First-principles data

β-Si3N4 in P63/m, Au on Si's site, charge -2, spin 1/2, about C1 symmetry, nucleus: Au with 4 N at 2.04 to 2.16 Å, part of the defect and with the most spin | DD-PBE0 on HSE06 geometries | Voronoi spin population of the atom 0.483 electrons
amorphous In-Zn oxide (In:Zn = 1:1), O atom (bonded to 3 In and 1 Zn; 3.88 Å from the defect) at interstitial H (charge +1; as a hydroxyl; nearest metals Zn at 2.3 Å, Zn at 2.5 Å, In at 2.6 Å, Zn at 2.9 Å and In at 2.9 Å) | r2SCAN meta-GGA (remark: such values missed their lab check; a learned potential made the glass) | C_Q(¹⁷O) -2.47 MHz | EFG tensor asymmetry 0.13
Sc single atom on free-standing graphene with a V_C defect whose 3 nearest-neighbour atoms are substituted by N | rev-vdW-DF2 on r2SCAN+rVV10 geometries (remark: not checked against measurements; the saddle is unconfirmed; an electronic state is unsure; leaving the opening costs more) | trans-sheet penetration energy barrier measured from the as-landed position 2.31 eV
a-InGaZnO4, In atom (neighbours O at 2.07, 2.07, 2.10, 2.12 and 2.48 Å; nearest metal In at 2.98 Å; 2.34 Å from the defect) at interstitial H (charge +1; as a hydroxyl; nearest metals In at 2.3 Å, Ga at 2.4 Å, In at 2.5 Å, Ga at 2.6 Å and Ga at 2.9 Å) | HSE06 ΔSCF on r2SCAN geometries (remark: not checked against measurements; a learned potential made the glass; without the cell's charged background, about 0.2 eV higher per unit of positive charge) | ΔEB(In 3d) with respect to the pristine-film In average 0.29 eV
gaseous RhMeF2⁺, cation of: difluoro(methyl)rhodium | ωB97M-V//ωB97X-D3(BJ) | multiplicity of the most stable spin state 4
vacancy-compensated Gd-doped ZrO2 (monoclinic, P21/c) with 12.5% Gd on cation sites and 3.12% vacancies on O sites, εxx = εyy = -2% referred to the polar phase's (001) plane, this phase's own lowest-energy orientation, one SQS realization, Zr28Gd4O62 | r2SCAN+rVV10 (remark: not checked against measurements) | mean static dielectric constant at fixed strain 18.8 | static permittivity normal to the film at fixed strain, with its long axis along the film's normal and its twofold axis in the film's plane 16.6 | tr(ε∞)/3 4.77 | lowest principal low-frequency permittivity at constant strain, electronic plus ionic 16.4 | intermediate principal value of the clamped static dielectric tensor 19.5 | largest principal static relative permittivity ε^S 20.4
ferroelectric Pca2_1 HfO2(001) film sandwiched between Al(111) electrodes under short-circuit conditions, 8 cation layers, mismatch taken up by straining the fcc Al, abrupt interfaces, no domain walls, P = 0 taken at cubic fluorite | r2SCAN+rVV10 (remark: not checked against measurements; the electrode is strained by up to 7.3%) | polarisation perpendicular to the film for its central atomic structure at E = 0, relative to Fm-3m fluorite 56.5 μC/cm2 | D-field in the middle of the film 56.7 μC/cm2 | mid-film ε⊥ (vs. bulk clamped to the film's in-plane lattice) -0.1 %
amorphous AlN, reaction Al-N + H2 → Al-H + H-N of one molecule with one Al-N bond, mean over 3 typical bonds | rev-vdW-DF2 on r2SCAN+rVV10 geometries (remark: the same calculation in r2SCAN+rVV10 missed its lab check on reaction energies; a learned potential made the glass; the search is unsure in glasses with a metal; many such bonds gave no path; at some sites the attacked bond doesn't fully break; at some sites it includes a lasting rearrangement of the glass) | reaction energy relative to the gas-phase molecule and the pristine glass (negative = exothermic) 1.09 eV
amorphous Al2O3 on the (-201) surface of β-Ga2O3, Al atom (bonded to 4 O at 1.74 to 1.77 Å; 4.8 Å into the amorphous Al2O3 from the interface) in a stack | r2SCAN ΔSCF on HSE06 geometries (remark: atoms' shifts narrowly missed their lab check; one small model of the interface; the glass has partly ordered; the frozen core made Al's shifts 12% off in test molecules) | Al 2p CLS vs. mean BE inside a-Al2O3 -0.35 eV
Ru thermal ALD on Ru(0001) with Ru(PF3)5 as the precursor and (CH3)2NNH2 as the co-reactant, doses: 10 Pa for 2 s then 100 Pa for 10 s, with 5 s purges | a mean-field microkinetic model on optB88-vdW//rev-vdW-DF2 (worse than guessing on published processes) (remark: this model missed its lab check; no growth of Ru, with solid C favoured; that may be false, as this functional puts deposition too far uphill) | net growth per cycle (GPC) of Ru at 100 °C 0.00 atoms/nm² | net growth per cycle (GPC) of Ru at 200 °C 0.00 atoms/nm² | net growth per cycle (GPC) of Ru at 300 °C 0.00 atoms/nm² | net growth per cycle (GPC) of Ru at 400 °C 0.00 atoms/nm²
FSG (SiOF) with 7 at.% F (modeled as Si36F8O68), reaction Si-O + H2O → Si-OH + H-O of one molecule with one Si-O bond, for a single 1.62 Å bond selected for its low transition-state energy, attacked Si coordinated by 1 F and 3 O, leaving O by 2 Si, Si–O–Si angle 135° | transition-state theory on r2SCAN+rVV10 (remark: not checked against measurements; the glass is a bond-switching model; no tunnelling or back reaction) | log10(A/s⁻¹) at 900 °C (ZPE term included in A) 11.2
the gas-phase reaction ZrCl3(hmds) → ZrCl3 + hmds, hmds: bis(trimethylsilyl)amido | ωB97M-V//PBE0-D3(BJ) (remark: not checked against measurements) | bond strength as the dissociation enthalpy at T = 298 K 450.3 kJ/mol | Gibbs free energy of reaction at 298 K and 1 bar 387 kJ/mol | Gibbs free energy of reaction at 500 K and 1 bar 343 kJ/mol | Gibbs free energy of reaction at 700 K and 1 bar 300 kJ/mol
bare W(110) surface, reaction MoCl5 → MoCl4* + Cl* at a full inhibitor layer of trimethoxy(propyl)silane (bound by Si(nPr)(OMe)3 → SiC5H13O2* + CH2O* + ½ H2; 2.0 per nm²), less one molecule per cell,, 1.48 nm² periodic slab model | optB88-vdW//r2SCAN+rVV10 (remark: not checked against measurements; other bonds change too; the reference layer relaxed to a lower form) | reaction energy from the separated reactants to the adsorbed products -6.14 eV
gas-phase dissociation Al(dmae) → Al + dmae, dmae: 2-dimethylaminoethoxo | PBE0-D3(BJ)//ωB97X-D3(BJ) (remark: not checked against measurements) | bond cleavage energy at 0 K 5.01 eV
sublimation 1/2 Rh2(C5HF6N2)4(MeCN)2(s) → RhC12F12H5N5(g) (C5HF6N2 has SMILES FC(F)(F)c1cc(C(F)(F)F)[n-]n1), crystal of discrete molecules packed in P-1, 1 f.u. in the primitive cell | rev-vdW-DF2 (remark: this method missed its lab check on differences between like compounds; this functional's sublimation energies depend on the pseudopotentials) | ΔE_sub (static, no vibrations) 373.3 kJ/mol | ΔH_subl at 298 K (est., static energy less 2RT) 368.3 kJ/mol
product complex of the gas-phase reaction Hf(CH3O)(MeCp)2(CH3) + HOSiH2OSiH2OH → Hf(OSiH2OSiH2OH)(MeCp)2(CH3) + CH3OH, singlet; second reactant: a molecular model of a pair of neighbouring silanols; surface modeled: silica | ωB97X-D3(BJ) | relative entropy at 298 K and 1 bar (vs. separated reactants) -209.4 J/(mol K) | net charge of the first reactant fragment from Hirshfeld population analysis 0.27 e